Computed values

Crystal  Symmetry  System  expt.  Theory  Remark  Result
SrAgSH  P4/nmm  -  -  SevenNet-0 (machine-learned potential)  doubtful: it relaxed to a cell whose proportions differ from the given one's by over 8%  bulk modulus 51 GPa
ordered PtSi₀.₂₅Ge₀.₇₅  Pm  -  -  DFT-PBEsol  -  electronic density of states near the Fermi level (within about 0.2 eV) 0.258 states/eV per atom
Hf3Zr3Ti2O16  C2  -0.5% biaxial strain in the (010) plane  -  DFT-PBE  -  atomic volume 11 A^3/atom
L12 VIr₃  -  constrained to the TaIr₃ lattice  -  DFT-PBEsol  -  bulk modulus 249 GPa
ordered Hf₀.₅Zr₀.₅O₂  Pmmn  uniaxial strain ∥ [100]: +0.5%  -  SevenNet-0 (machine-learned potential)  -  atomic volume 12 A^3/atom
Zr₃Te₂S  R32  (0001) in-plane biaxial strain of +1.6%  -  BLYP  -  lowest zone-center optical phonon frequency (negative if imaginary) 97.89 cm-1
Sc2AlGa2N5  R3m  -  -  DFT (r2SCAN)  -  E_f -1.2 eV per atom
BO₂N  -  nanosheet, uniaxial ΔL/L_0 = +0.5% along the in-plane direction orthogonal to a shortest lattice vector  -  DFT-PBEsol  -  lowest zone-center optical phonon frequency (negative if imaginary) 204.4 cm-1
IrRhNiAl₃  P3m1  -  -  DFT-PBEsol  -  E_f -0.9 eV per atom
cubic GaN  -  -  GaN (wurtzite, P63mc): bulk modulus = 210 GPa (Brillouin scattering)  DFT-PBE  -  bulk modulus 171 GPa
MgAl₂CGe  P3m1  uniaxial strain ∥ [0001]: -1.2%  -  DFT (r2SCAN)  -  mean strain normal to the load axis 0.226 %
Hf4Se3S5  -  sheet  -  RPBE  -  VBM depth below vacuum 5.8 eV
Ba₂TiSnO₆  P4/mmm  constrained to the Sr₂TiSnO₆ lattice  -  DFT-PBE  -  ⟨d_NN⟩ 2.151 Å; average distance from the Ba site to its 12 nearest neighbors 2.850 Å
Ti₃W₃Al₂C₄  P3̄m1  -  -  PET-OMat-S (machine-learned potential)  -  C44 143.2 GPa
ferroelectric LiNbO₃  -  uniaxial strain ∥ [112̄0]: -2%  unstrained LiNbO3 (R3c): density = 4700 kg/m³ (single crystal, trigonal 3m); unstrained LiNbO3 (ferroelectric, R3c): a = 5.15, c = 13.863 Å (single crystal, 298 K)  DFT-PBEsol  -  lattice constant c 13.89 Å; mass per unit volume 4.716 g cm⁻³; ⟨d_NN⟩ 1.905 Å; min. Nb–1NN distance 1.869 Å; d_max from Nb to its first coordination shell 2.152 Å; mean strain normal to the load axis 0.488 %
CuS  P42/mmc  at 5 GPa  -  DFT (LDA)  -  lowest zone-center optical phonon frequency (negative if imaginary) 127.8 cm-1